{"formula": "PbH₃BrClF", "sg": "Pnma", "case": "under an applied pressure of 4 GPa", "xc": "DD-RSH-CAM", "computed E_g^dir [eV]": 4.567}